When MgSiO3 (enstatite, Pbca) is measured, the density is 3190 kg/m³. We ran r2SCAN meta-GGA on MgSiO3 (C2221) and found that its volumetric mass density is 2.58 g cm⁻³, its energy above the convex hull of competing phases is 109 meV per atom and its cohesive energy is 5.94 eV/atom.

Measurements on Li2SrSnS4 (I-42m) find a density of 3.296 g/cm³ (tetragonal, calculated from X-ray cell). We ran r²SCAN+rVV10 on the lithium strontium tin sulfide Li₂SrSnS₄ (I4̄2m, tetragonal) and found that its volumetric mass density is 3.28 g cm⁻³, its energy above the convex hull of competing phases is -15 meV per atom and its cohesive energy is 4.06 eV/atom.

We ran r2SCAN meta-GGA on the thorium aluminum silicide ThAl₂Si₂ (P3̄m1, trigonal) and found that its volumetric mass density is 5.42 g cm⁻³, its energy above the convex hull of competing phases is 35 meV per atom, its cohesive energy is 4.84 eV/atom and its DOS at E_F is 0.47 per eV per atom.

We ran r²SCAN+rVV10 on the magnesium indium niobium oxide Mg₂InNbO₆ (P1̄, triclinic) and found that its volumetric mass density is 5.04 g cm⁻³ and its cohesive energy is 5.69 eV/atom.